| Formula | Space group | Case | observed | Theory | Remark | Result |
|---|---|---|---|---|---|---|
| anatase-phase TiO₂ in which 1 La and 1 Sb replace Ti atoms in a cell of 16 formula units | - | lowest-energy configuration found, zero stress, space group Pm, axes of the ideal anatase cell with a ≤ b | - | DFT (LDA) | not checked against measurements; functionals give different space groups | lattice constant a 3.750 Å; lattice constant b 3.770 Å; lattice constant c 9.913 Å; volume per formula unit 35.03 Å³; largest deviation of a cell angle from 90° 0.4 degrees |
| GaN with 33.3% cation-site Lu doping in the layered-hexagonal (h-BN-type) phase, layers held planar | - | Ga₃₂Lu₁₆N₄₈ SQS supercell, one configuration, coherent with wurtzite (0001) at +2% biaxial strain | - | DFT-r2SCAN | not checked against measurements | lattice constant a 3.432 Å; lattice constant c 4.879 Å |
| zinc blende Zn0.67Mg0.33O with Se on 8.33% of the anion sites | - | stress-free, one quasi-random Zn32Mg16O44Se4 cell | - | r²SCAN+rVV10 | not checked against measurements | lattice constant a 4.627 Å |
| rock-salt MgO with 2 Li for Mg and 2 F for O in 16 formula units | - | lowest arrangement found, stress-free, space group Fmmm, pseudocubic axes a ≤ b ≤ c | - | r²SCAN+rVV10 | not checked against measurements | lattice constant a 4.178 Å; lattice constant b 4.183 Å; lattice constant c 4.183 Å; volume per formula unit 18.28 Å³ |
| sphalerite-structure AlN:(Ga,Gd) with 16.7 at.% Ga and 16.7 at.% Gd relative to all cations | - | zero stress, one Al₃₂Ga₈Gd₈N₄₈ special quasirandom structure (SQS) | - | DFT-r2SCAN | not checked against measurements | lattice constant a 4.545 Å |
| La,Gd-codoped polar orthorhombic (Pca2_1) Hf₀.₅Zr₀.₅O₂ with La on 6.25% and Gd on 6.25% of the cation sites and compensating vacancies on 3.12% of the O sites | - | zero stress, one Hf₁₄Zr₁₄La₂Gd₂O₆₂ special quasirandom structure (SQS) | - | DFT-r2SCAN | not checked against measurements | lattice constant a 5.298 Å; lattice constant b 5.112 Å; lattice constant c 5.168 Å |
| layered hexagonal (held flat) AlN with Mg on 8.33% of the cation sites and Hf on 8.33% of the cation sites | - | clamped to the wurtzite phase's (0001) plane at -2% biaxial strain, one quasi-random Al40Mg4Hf4N48 cell | - | r²SCAN+rVV10 | not checked against measurements | lattice constant a 3.108 Å; lattice constant c 4.597 Å |
| Mo₃Si | Pm3̄n | Cr₃Si prototype | a = 4.89 Å (cubic) | DFT-PBEsol | - | lattice constant a 4.863 Å |
| magnesium and hafnium co-doped GaN, hexagonal BN-like polymorph with planarity enforced, 8.33% and 8.33% of cation sites respectively | - | Ga₄₀Mg₄Hf₄N₄₈ SQS supercell, one configuration, coherent with wurtzite (0001) at 0% biaxial strain | - | DFT (LDA) | not checked against measurements | lattice constant a 3.203 Å; lattice constant c 4.913 Å |
| layered hexagonal (held flat) GaN with Zn on 16.7% of the cation sites and Hf on 16.7% of the cation sites | - | clamped to the wurtzite phase's (0001) plane at -2% biaxial strain, one quasi-random Ga32Zn8Hf8N48 cell | - | DFT-r2SCAN | not checked against measurements | lattice constant a 3.200 Å; lattice constant c 5.333 Å |